Si(111) with every top Si atom bearing a single H, etch step (*Si)3SiH + CF2(g) → (*Si)2SiH-CF2-*Si (CF2 inserting into the Si-Si back bond), 1.15 nm^2 surface supercell
functional: transition-state theory on ωB97M-V//r²SCAN+rVV10 with a CCSD(T) cluster correction
remark: r2SCAN+rVV10 missed its lab check on barriers
common logarithm of the reaction frequency per free site in s⁻¹ at 25 °C, gas supplied at 1 Torr: -15.6
common logarithm of the reaction frequency per free site in s⁻¹ at 250 °C, gas supplied at 1 Torr: -8.5
common logarithm of the reaction frequency per free site in s⁻¹ at 600 °C, gas supplied at 1 Torr: -4.6
log10 of the rate constant (s⁻¹) from the adsorbed state at 25 °C: -7.2

α-cristobalite SiO2(101) with 4.9 single silanols per nm², reaction O-SiMe2(NMe2)* + H2 → O-SiHMe2* + HNMe2 (co-reactant's ligand exchange; following O-H* + SiMe2(NMe2)2 → O-SiMe2(NMe2)* + HNMe2; the grafted Si is bonded to one O of the surface), 1.63 nm² cell
functional: transition-state theory on RPBE//r²SCAN+rVV10
remark: r2SCAN+rVV10 missed its lab check on barriers
log10 of the number of barrier crossings per second per free site from the gas at 1 Torr, 100 °C: -25.7
log10 of the number of barrier crossings per second per free site from the gas at 1 Torr, 200 °C: -19.5
log10 of the number of barrier crossings per second per free site from the gas at 1 Torr, 300 °C: -15.5
log10 of the number of barrier crossings per second per free site from the gas at 1 Torr, 400 °C: -12.6